formula	space group	functional	density of states within about 0.4 eV of the Fermi level [states/eV per atom]
rhombohedral Ir3CaSrO8	R3m	BLYP	0.471